Calculated properties

When ATS-type SiO2 at 305 K and 8 bar is calculated with PBE-D3(BJ), the framework energy above the quartz analogue is 10.2 kJ/mol per T.
When the AlPO₄ cancrinite framework at a temperature of 350 K and a pressure of 5 bar is calculated with PBE-D3(BJ), the framework energy above the quartz analogue is 10.4 kJ/mol per T.
When AlAsO₄ of zeolite framework type ATO at a temperature of 330 K and a pressure of 8 bar is calculated with PBE-D3(BJ), the framework energy above the quartz analogue is 10.9 kJ/mol per T.